Q: What does PBEsol on r2SCAN+rVV10 geometries give for a substrate-free ZrO2 film with a thickness of 8 cation layers, cut parallel to the (001) plane of the polar Pca21 crystal (polar axis [001], positive face: F⁻ added, negative face: O → F, 1 each per 27 Å²) (remark: not checked against measurements; rough, as the bare film leaves this phase)?
A: The per-pair energy of placing charges on the bare film's surfaces by reaction with HF and elimination of H2O (negative means energetically favourable) is -1.166 eV.

Task: estimate the r2SCAN+rVV10 result for one N atom on free-standing single-layer 1H-MoS2 with an opposite-face S divacancy of minimal separation (remark: bonds of the sheet break open; only between two bound sites, not for getting free; leaving the opening costs more).
Answer: zero-point correction to the translocation barrier relative to the initial adsorption site -0.02 eV

Q: What does DFT (LDA) give for a 5-layer stack of H-MoTe2 in AbA BcB CaC BcB CaC stacking (stacking sequence read from the bottom up, capital letters denote anions) (remark: not checked against measurements)?
A: The interlayer distance between the facing atomic planes of layers 1 and 2 from the bottom is 3.330 Å, the interlayer distance between the facing atomic planes of layers 2 and 3 from the bottom is 3.339 Å, the interlayer distance between the facing atomic planes of layers 3 and 4 from the bottom is 3.343 Å and the interlayer distance between the facing atomic planes of layers 4 and 5 from the bottom is 3.335 Å.

Q: What does harmonic transition-state theory on rev-vdW-DF2 give for the reaction SiHCl3* → SiCl3* + H* on Si-terminated C54-TiSi2(111) precovered with 8.8 CH3 per nm² (1.36 nm² cell) (remark: this method missed its lab check on clean surfaces' barriers; the barrier may be too high, as the path starts above the reactants' lowest state; the surface itself rearranges; the layer rearranges into a higher form than its reference, and a lower one may exist; may include a further rebuilding of the surface; a lower path, on which other bonds change too, may exist; the barrier may be too low, as DFT didn't follow the whole path; may be too fast, as any rise to the separated fragments isn't counted)?
A: The common logarithm of the reaction probability per surface collision from the gas phase at 300 °C, layer blocking not included is -13.5.

Task: estimate the RPBE result for a single Zn adatom at an A step (with a square microfacet) of Ru(0001) (remark: the same calculation in r2SCAN+rVV10 missed its lab check on metal adatoms).
Answer: atomic adsorption energy at the ascending step edge, relative to the free atom (negative if bound) -1.858 eV

Task: estimate the RPBE//rev-vdW-DF2 result for the reaction Ir(MeCp)(cod)* → Ir(cod)* + (MeCp)* on Ir(111) precovered with 5.6 CO per nm² (1.61 nm² cell, cod: 1,5-cyclooctadiene) (remark: DFT didn't follow the whole path; the clean surface's value is doubtful).
Answer: transition-state energy relative to that on the clean surface, both referenced to the gas phase 1.14 eV

Task: estimate the DFT-r2SCAN result for a-In2O3 with interstitial O (site hosting a peroxo group at defect charge 0, one O bound to two In (2.16, 2.22 Å) and the other to three In (2.11, 2.33, 2.53 Å)) (remark: a learned potential made the glass; not checked against measurements, and a related check on crystals missed; a single hole may be bound too weakly; one site in one model).
Answer: effective correlation energy U_eff -0.15 eV

Q: What does DFT-r2SCAN give for a Ga atom (bonded to 4 O; 3.44 Å from the defect) at interstitial H (charge +1; as a hydroxyl; nearest metals Ga at 2.4 Å, In at 2.5 Å, In at 2.5 Å, Zn at 2.7 Å and Ga at 2.9 Å) in a-InGaZnO (In:Ga:Zn = 1:3:2) (remark: not checked against measurements; a learned potential made the glass; without the cell's charged background, about 0.2 eV higher per unit of positive charge; with the core hole its sign may differ)?
A: The initial-state Ga 1s core-level binding energy shift relative to the Ga average in the defect-free film is 0.30 eV and the initial-state Ga 1s core-level binding energy shift relative to the same atom in the defect-free structure is 0.09 eV.

Q: What does harmonic transition-state theory on optB88-vdW//rev-vdW-DF2 give for CNH2* dissociation into NH2* and C* on the Al/Co-terminated CoAl(110) surface (remark: the same calculation in rev-vdW-DF2 missed its lab check on barriers)?
A: The log₁₀(k_−1/s⁻¹), reverse step, per site with θ = 1 for each reacting adsorbate, T = 300 °C is 2.9.

Task: estimate the r2SCAN+rVV10 on rescaled PBEsol geometries result for the [1-12]-oriented step edge on the (110) face of rhodium metal in No. 225 (no reconstruction, monolayer-high) (remark: not checked against measurements; run without spin, though a magnetic state lies lower; not converged with the slab's thickness or the k-mesh; not resolved from the numerical error).
Answer: step-step repulsion strength A (energy per length A/w² at step spacing w) 168 meV Å

Q: What does PBE0-D3(BJ) on r2SCAN+rVV10 geometries give for the reaction Si-O + HBr → Si-Br + H-O of one molecule with one Si-O bond in amorphous SiO2 (OH/Si = 1/6, modeled as Si36O75H6) (attack on the Si of an SiO4 unit at one 1.63 Å bond chosen for a low saddle point, leaving O shared by 2 Si with a bridging angle of 136°) (remark: barely checked against measurements; the glass is a bond-switching model; probably about 0.2 eV too low, to judge by coupled cluster on molecules)?
A: The relative TS energy ΔETS (w.r.t. the gas-phase reactant and guest-free glass) is 0.69 eV and the activation energy relative to the molecule's lowest-energy state next to the bond is 0.94 eV.

Q: What does DFT-r2SCAN give for a Zn atom (with a share of the trapped electrons; neighbours O at 1.96, 2.02 and 2.06 Å; nearest metal Zn at 2.46 Å; 1.78 Å from the defect) at an O vacancy holding one H (charge -1; as H on metal; the missing O was bonded to 5 Zn; nearest metals Zn at 1.8 Å, Zn at 1.9 Å, Zn at 2.1 Å, Zn at 2.2 Å and Zn at 2.3 Å) in amorphous In-Zn-O with In:Zn = 1:2 (remark: a learned potential made the glass; it may ionize in a larger cell; metals trap two of the electrons, and in HSE06 such forms are almost never as stable as charge +1)?
A: The defect-induced increase in the s-electron population of the atom's sphere is 0.06.

Q: What does r2SCAN on r2SCAN+rVV10 geometries give for a free-standing 4-cation-layer (0001) slab of hexagonal P-3m1 La2O3 (hkl for a 3.9 × 3.9 × 6.1 Å cell, ε_biax = -2%, bare) (remark: not checked against measurements)?
A: The specific surface energy (mean of both faces, relative to the equally strained crystal) is 0.7 J/m^2, the energy relative to the bulk hexagonal (P-3m1) phase without strain is 310.5 meV per cation, the energy of the equally strained crystal that it was cut from relative to the bulk hexagonal (P-3m1) phase without strain is 28.6 meV per cation and the magnitude of the vacuum potential step across the slab is 0.00 eV.

Task: estimate the DFT-HSE06 result for zinc-site potassium in zinc(II) oxide (charge 0, spin 1/2, about Cs symmetry, nucleus: O with 4 Zn at 1.93 to 1.99 Å, 2.85 Å from the atom with the most spin, mean of 2 alike).
Answer: site-projected net spin of p character (PAW sphere) 0.038 electrons

Q: What does r2SCAN+rVV10 give for an unsupported w-GaN(10-10) film (P6_3mc, 6 cation layers) (1 In_Ga in a bare 2×1 cell of 33 Å², dopants in the first cation layer) (remark: not checked against measurements)?
A: The average effective coordination number (ECN) of indium atoms is 3.0, the average In–ligand distance in the first coordination shell is 2.085 Å, the average Bader charge on the indium atoms is 1.46 e and the average change in bond vectors far from the dopants is 0.00 Å.

Task: estimate the ωB97X-D3(BJ) result for the reactant complex (RC) for the ligand-exchange reaction TiH3Br + AlH3 → TiH4 + AlH2Br in the gas phase (total electron spin 0).
Answer: Mayer bond order of the extra hydrogen–aluminum bond connecting the two reactant fragments 0.59 and sum of Hirshfeld charges on the atoms of the first reactant -0.17 e

Q: What does HSE06 (partly with r2SCAN force constants) + T-matrix and Boltzmann transport give for a Si interstitial (Si(i)) in α-aluminum oxide (charge state +2, free-carrier scattering neglected, defect concentration 1 × 10²⁰ cm⁻³) (remark: the same calculation in r2SCAN missed its lab check on dopants that give free carriers; the defect's scattering is probably a little low)?
A: The average rate of phonon scattering by defects at 2 THz is 3.3 ns⁻¹, the average rate of phonon scattering by defects at 3 THz is 20 ns⁻¹, the average rate of phonon scattering by defects at 4 THz is 100 ns⁻¹, the average rate of phonon scattering by defects at 6 THz is 380 ns⁻¹, the average rate of phonon scattering by defects at 8 THz is 310 ns⁻¹ and the average rate of phonon scattering by defects at 12 THz is 280 ns⁻¹.

Task: estimate the r2SCAN+rVV10 result for GaN(10-10), with one OH on each top Ga and one H on each top N, after adsorbing 8.1 HCl per nm² (0.99 nm² cell) (remark: a rebuilt layer, which a real surface needn't reach).
Answer: initial mean Bader charge of surface O later bonded to 1 added H -1.26 e and mean Bader charge of surface O bonded to 1 added H, after modification -1.24 e

Q: What does rev-vdW-DF2 on r2SCAN+rVV10 geometries give for the reaction Ge-Se + HCl → Ge-Cl + H-Se of one molecule with one Ge-Se bond in amorphous GeSe (at one 2.4 Å bond picked as typical, with the attacked Ge bonded to 2 Se and 2 Ge, and the leaving Se to 2 Ge at an angle of 96° to the bond) (remark: barely checked against measurements; a learned potential made the glass; other bonds change too; probably about 0.2 eV too low, to judge by coupled cluster on molecules; the highest of 2 saddles; the attacked bond doesn't fully break)?
A: The relative TS energy ΔETS (w.r.t. the gas-phase reactant and guest-free glass) is 0.90 eV and the activation energy relative to the molecule's lowest-energy state next to the bond is 0.85 eV.

Task: estimate the DFT-r2SCAN result for SnCu3 in No. 59 (D0a, b < c < a, (010)[100] shear, other stress components relaxed).
Answer: volumetric strain at a shear strain of 1.4% 0.0 %, volumetric strain at a shear strain of 3.5% 0.0 %, volumetric strain at a shear strain of 7% 0.1 %, volumetric strain at a shear strain of 10.5% 0.4 %, volumetric strain at a shear strain of 14% 0.6 % and volumetric strain at a shear strain of 17.5% 1.0 %

Q: What does DFT-r2SCAN give for V on Ta's site in amorphous Cu50Ta50 (mean over sites) (remark: a learned potential made the glass)?
A: The atoms-in-molecules (AIM) charge on V is 0.64 e, the volume of the Bader basin of V is 12.1 Å^3, the V magnetic moment is 0.7 μB and the distance from V to its nearest neighbor is 2.46 Å.

Task: estimate the DFT-r2SCAN result for an O atom (bonded to 3 In and 1 Ga; 2.52 Å from the defect) at interstitial H (charge -1; as a hydroxyl; nearest metals Zn at 2.3 Å, In at 2.6 Å, In at 2.6 Å, Zn at 2.9 Å and In at 3.0 Å) in a-InGaZnO (In:Ga:Zn = 4:1:1) (remark: such values missed their lab check; a learned potential made the glass; it may ionize in a larger cell; metals trap two of the electrons, and in HSE06 such forms are almost never as stable as charge +1; the sign means little, as η is near 1).
Answer: electric quadrupole coupling constant C_Q of the O-17 nucleus -2.76 MHz and EFG tensor asymmetry 0.96

Task: estimate the r2SCAN ΔSCF on HSE06 geometries result for a Si atom (bonded to 4 O at 1.58 to 1.76 Å; 2.4 Å from the defect's centre; 6.0 Å into the amorphous SiO2 from the other interface) at interstitial H (charge +1; 4.9 Å into the amorphous SiO2 from the interface) in a stack of SiO2 on Si0.75Ge0.25(110) strained to Si (remark: atoms' shifts narrowly missed their lab check; one small model of the interface; a final state kept from drawing electrons into an empty level; the frozen core made Si's shifts 12% too large in test molecules; includes this model's interface dipole).
Answer: Si 2p core-level shift (CLS) from the mean binding energy inside the Si0.75Ge0.25 in the absence of the defect 5.83 eV

Task: estimate the rev-vdW-DF2 result for the SiH2Cl/CoSi(100) adsorption system (Co/Si-terminated, 3.4 CH2CHCH2/nm² preadsorbed) (simulation cell of 1.17 nm² in the surface plane) (remark: this method missed its lab check on clean surfaces; the layer rearranges into a higher form than its reference, and a lower one may exist).
Answer: E_form (ref. SiH4(g), HCl(g), H2(g)) -2.01 eV and shift in adsorption energy vs. the clean surface (positive if weaker) 0.27 eV